DFT results

Zr3SiO8 in I-42m, #121, Nb substituting for Zr (Nb_Zr), 4d site at (0, 0.5, 0.25) by DD-RSH-CAM => donor level (0/+) above Ev 4.23 eV, donor level (0/+) below Ec 2.52 eV, acceptor level (-/0) above Ev 4.91 eV, acceptor level (-/0) below Ec 1.84 eV
SrCuScSe2S in Cmcm, #63, Se vacancy (V_Se) by r2SCAN with HSE06 band edges (remark: further charges may be stable) => zero-phonon transition energy for hole capture by the q = +1 defect 0.94 eV, Franck–Condon shift for hole capture at charge +1 0.63 eV, ⟨ħω⟩ (h⁺ capture, initial q = +1) 20 meV, lower limit on the Huang–Rhys factor for hole capture by a center of charge +1 31.7, classical barrier for nonradiative hole capture in charge state +1 0.04 eV
BaLa2ZnO5 in I4/mcm, La on Ba's site, in the growth that favours it most by r2SCAN with HSE06 band edges (remark: further charges may be stable) => E_form at the VBM (q = +1) -2.04 eV, E_form at the VBM (q = -1) 7.19 eV
RbYS2 in R-3m, #166, Cl substituting for S (Cl_S), at the defect's most favorable μ limit by r2SCAN+rVV10 with HSE06 band edges => E_form at the VBM (q = +1) -2.03 eV, E_form at the VBM (q = 0) 1.17 eV
Y2Mo3O12 in P-421m, N on O's site, site 4e at 0.37 0.87 0.69 by r2SCAN with HSE06 band edges => full width at half maximum of the emission band at 300 K for electron capture at charge 0 0.64 eV
Sr0.25Ba0.75WO4 in I41/a, #88, random substitutional alloy by hybrid DFT (HSE06) => energy gap Eg from the VBM to the CB valley at k ≈ (0.36, 0.54, 0) 6.37 eV, energy gap Eg from the VBM to the CB valley at k ≈ (0.3, 0.06, 1) 6.53 eV
CrO3 in Ama2, (100) surface, ending in half a plane of CrO2 over O, from the bulk band edges by r2SCAN+rVV10 => E_vac − E_CBM 6.55 eV
B6P in R-3m, Ge on P's site, in the growth that favours it most by r2SCAN with HSE06 band edges => E_form (EF at midgap) 0.25 eV
γ-GaSe in R3m, Cl on Se's site, site 3a at 0 0 0.48, in the growth that favours it most by r2SCAN+rVV10 with HSE06 band edges => E_form at the VBM (q = +1) 0.26 eV, E_form at the VBM (q = 0) 1.56 eV, E_form at the VBM (q = -1) 2.53 eV, E_form at the VBM (q = -2) 4.71 eV, E_form at the VBM (q = -3) 6.35 eV
CuZnGaSe3 in Cm, #8, Li substituting for Zn (Li_Zn), at the defect's most favorable μ limit by r2SCAN with HSE06 band edges => E_form at the VBM (q = 0) 0.52 eV, E_form at the VBM (q = -1) 0.56 eV
(111)-oriented double perovskite Ba2MgMoO6 surface, top layer half a layer of Mg, then BaO3 by DFT (r2SCAN) => outward displacement of the outermost Mg atoms relative to the slab centre -0.50 angstrom
C8H4F3N in P21/c, S on F's site, site 4e at 0.2 0.61 0.25 by r2SCAN+rVV10 with HSE06 band edges => zero-phonon transition energy for hole capture by the q = -1 defect 2.76 eV, Franck–Condon shift for hole capture at charge -1 0.32 eV, ⟨ħω⟩ (h⁺ capture, initial q = -1) 98 meV, classical barrier for nonradiative hole capture in charge state -1 4.58 eV, peak emission energy Eem for hole capture at charge -1 (if radiative) 2.44 eV, PL band width W(300 K) for hole capture by the -1 state 0.43 eV
sphalerite-type cadmium telluride, Na–vacancy defect pair (Na_Cd–V_Cd) by hybrid DFT (HSE06) => total spin moment for q = 0 1 μ_B, total spin moment for q = -1 0 μ_B, total spin moment for q = -3 0 μ_B
YAsS in Pnma, #62, neutral As vacancy (V_As), As-rich growth conditions by DFT (r2SCAN) => formation energy of the unrelaxed defect 1.40 eV, change in net magnetisation 0.0 μ_B
Ga2TeSe2 in I41md, #109, N substituting for Se (N_Se) by hybrid DFT (HSE06) (remark: further charges may be stable) => acceptor level (-/0) above Ev 0.54 eV, acceptor level (-/0) below Ec 1.98 eV
monoclinic gallium(III) oxide, N–S defect pair (N_O–S_O) by DFT (r2SCAN) (remark: N_O–S_O(+5) may not be converged; the host may rearrange around N_O–S_O(+5); S_O(+4) may not be converged; the host may rearrange around S_O(+4)) => binding energy Eb (N_O^+ + S_O^4+ -> (N_O-S_O)^5+, positive means attraction) 0.84 eV